KBa2O6Br (No. 148); MACE-MPA-0 (machine-learned potential) (remark: doubtful); Hill-averaged shear modulus GH 36.27 GPa; aggregate Young's modulus Y (VRH) 93.21 GPa; Poisson's ratio (Voigt–Reuss–Hill average) 0.285; isotropic aggregate VP 4.788 km s⁻¹; polycrystalline transverse sound velocity 2.625 km s⁻¹; Debye temperature derived from elastic moduli 349.9 K
Rh5TlAl4 (No. 123); PET-OMat-S (machine-learned potential); Hill-averaged shear modulus GH 62.60 GPa; aggregate Young's modulus Y (VRH) 166.8 GPa; stiffness matrix element C11 289.7 GPa; stiffness matrix element C12 100.1 GPa; stiffness matrix element C13 108.3 GPa; stiffness matrix element C33 277.5 GPa
TaMn4Au (No. 216); hybrid DFT (HSE06) (remark: doubtful); Hill-averaged shear modulus GH 57.95 GPa; aggregate Young's modulus Y (VRH) 144.2 GPa; stiffness matrix element C11 155.7 GPa; stiffness matrix element C12 63.21 GPa; stiffness matrix element C44 67.38 GPa; Poisson's ratio (Voigt–Reuss–Hill average) 0.244
HfN (No. 216); MACE-MPA-0 (machine-learned potential); Hill-averaged shear modulus GH 70.41 GPa; aggregate Young's modulus Y (VRH) 186.4 GPa; energy difference ΔE with respect to the P63/mmc phase 264.0 meV atom⁻¹; Poisson's ratio (Voigt–Reuss–Hill average) 0.323; isotropic aggregate VP 4.909 km s⁻¹; polycrystalline transverse sound velocity 2.509 km s⁻¹; vs lab value: HfN (Fm-3m): Young's modulus = 420 GPa (ceramic, 298 K, 5% porosity); HfN (cubic, Fm-3m): shear modulus = 202 GPa, Poisson's ratio = 0.25